| crystal | symmetry | functional | remark | result |
|---|---|---|---|---|
| tetragonal W₈Mn | I4/mmm | r²SCAN | - | plasma frequency 5.21 eV; rms Fermi velocity 5.77 ×10⁵ m/s; resistivity times mean free path 11.8 ×10⁻¹⁶ Ω m²; lowest plasma frequency 5.15 eV; highest plasma frequency 5.34 eV; resistivity times mean free path along best axis 11.3 ×10⁻¹⁶ Ω m² |
| hexagonal Dy₃NiAlS₇ | P6₃ | r²SCAN | 4f levels left out | energy above hull 1 meV/atom; density 5.47 g/cm³; net moment without 4f moments 0.00 μB per formula unit |
| orthorhombic SmAuAs₂ | Cmce | r²SCAN | - | band centre from the Fermi level (filled shells, As 4p) -3.03 eV |
| orthorhombic RbK₃F₄ | Cmmm | r²SCAN | - | field gradient Vzz (Rb) 1.20 ×10²¹ V/m²; field gradient's asymmetry (Rb) 0.93; quadrupole coupling size (Rb) 3.88 MHz; highest NQR line (Rb) 2.20 MHz |